The complex formed by a gallium dopant on a silicon site and antisite silicon on the carbon sublattice in 4H-carborundum (4H polytype, charge 0, spin 1/2, on the hexagonal site of Si and the quasi-cubic site of C, about Cs symmetry, nucleus: Si with 3 C at 1.87 to 1.88 Å and 1 Si at 2.15 Å, 2.15 Å from the atom with the most spin, mean of 2 alike) was studied in HSE (remark: the isotropic part lacks core polarization), where its ²⁹Si principal hyperfine coupling constant (smallest in magnitude) equals 1.11 MHz, its intermediate-magnitude principal value of the ²⁹Si hyperfine tensor equals 9.23 MHz and its silicon-29 hyperfine interaction along the principal axis of strongest coupling equals 9.92 MHz.